{"compound": "RuCaSi", "space_group": "P4/nmm, No. 129", "method": "DFT (r2SCAN)", "volume [Å³/atom]": 20.0}
{"compound": "Nb2CBi2", "space_group": "P-3m1", "method": "DFT (r2SCAN)", "density [g/cm³]": 9.63, "energy above competing phases [meV/atom]": 34, "cohesive energy [eV/atom]": 5.33, "states at Fermi level [per eV per atom]": 0.45}
{"compound": "PbMoO₄ (lead molybdenum oxide)", "space_group": "P2₁3, No. 198", "method": "hybrid DFT (HSE06)", "calculated least direct gap [eV]": 5.14}
{"compound": "Os₂BaP₂", "space_group": "I4/mmm, No. 139", "method": "DFT (r2SCAN)", "energy of formation [eV/atom]": -0.81}
{"compound": "PbHfF8", "space_group": "P4/mmm", "method": "hybrid DFT (HSE06)", "calculated least direct gap [eV]": 4.33}
{"compound": "H in W with 10 ppm Hf at 295 °C", "method": "VASP (PBEsol)", "trap's binding energy [eV]": 0.212, "log10 of the apparent D in m²/s": -8.388, "log10 of the apparent Sieverts' constant in mol/(m³ Pa^½)": -7.66, "log10 of the permeability in mol/(m s Pa^½)": -16.05}
{"compound": "Ba2IrGa", "space_group": "Pnma", "method": "DFT (r2SCAN)", "net moment [μB/atom]": 0.00}
{"compound": "InAc₃N", "space_group": "Pm3̄m, No. 221", "method": "r²SCAN+rVV10", "energy of formation [eV/atom]": -0.89}
{"compound": "H|Si1Ge1|CH3 at −1% strain with 5×10¹² holes per cm²", "method": "VASP (PBE, rigid bands)", "Stark shift of the gap [meV]": -68}
{"compound": "Th2Ga3", "space_group": "Cmcm", "method": "DFT-PBE", "net moment [μB/atom]": 0.00}
{"compound": "Ag₃Cs₃I₂Br₄", "space_group": "I4̄m2, No. 119", "method": "r²SCAN+rVV10", "net moment [μB/atom]": 0.00}
{"compound": "Si: silicon with 3 Si removed, in charge state −1, structure ea89dd", "method": "Our DFT code (PBEsol)", "energy from the start [eV]": -0.99}